Calculated properties

Compound; Case; Theory; Remark; Thermodynamic charge-state transition energy (+4/+3) measured from the valence band top of amorphous In2O3 [eV]; Thermodynamic charge-state transition energy (+3/+2) measured from the valence band top of amorphous In2O3 [eV]
an O vacancy with added N near the interface of amorphous HfO2 on amorphous In2O3; 2.0 Å into the amorphous HfO2 from interface 1; TASK; "one site in one model; a metastable level in HSE06; the defect moves or rebonds away from this site; includes a wider rearrangement of the stack; the same calculation in HSE06 missed its lab check"; 1.56; 1.04